Q: What does RPBE//rev-vdW-DF2 give for the reaction Ru(EtCp)2* → Ru(EtCp)* + (EtCp)* on Ru(10-15) precovered with 1.2 (EtCp) per nm² (surface cell area 1.69 nm²) (remark: the top lies below the separated reactants or products)?
A: The ETS − E(gas-phase reactant) is 0.66 eV and the ETS(covered) − ETS(clean), both relative to the gas phase is 0.37 eV.

Q: What does RPBE//rev-vdW-DF2 give for the elementary step MoOCl₄* → MoOCl₃* + Cl* on H-covered Mo(321) with 10.8 preadsorbed H atoms per nm² (surface cell area 1.11 nm²) (remark: the top lies below the separated reactants or products)?
A: The ETS − E(gas-phase reactant) is -2.68 eV and the ETS(covered) − ETS(clean), both relative to the gas phase is 1.91 eV.